B2 GaNi was studied in DFT (r2SCAN), where its computed band gap equals 0.00 eV.

Within DFT (r2SCAN), barium ruthenate (BaRuO<sub>3</sub>) [P3, #143] is found to have a formation energy of -2.03 eV/atom.

Cs<sub>3</sub>KO<sub>6</sub>Te<sub>2</sub> [P321, #150] was studied in r2SCAN, without spin-orbit coupling, at 300 K, where its electron DOS mass equals 2.84 m0 and its hole DOS mass equals 6.21 m0.

Within G₀W₀@r2SCAN (with r2SCAN's spin-orbit coupling added), TaReO6 [P4/n] is found to have a computed minimum direct band gap (G0W0+SOC) of 2.23 eV and a computed difference between the direct and fundamental band gaps (G0W0+SOC) of 0.04 eV.

Within hybrid DFT (HSE06), BeCd<sub>2</sub>Te<sub>3</sub> [Cmc2<sub>1</sub>, #36] is found to have a computed lowest direct bandgap of 2.31 eV.

Within r2SCAN+rVV10, BaLaOSSnY [P4/mmm, #123] is found to have a bulk modulus B<sub>0</sub> of 65 GPa.

CrMgPt<sub>2</sub> [P4/mmm, #123] was studied in DFT (r2SCAN), where its atomic volume equals 15.2 Å3/atom.

Within DFT (r2SCAN), As<sub>4</sub>Li<sub>6</sub>MgSi [I-42m, #121] is found to have an atomic volume of 18.0 Å3/atom.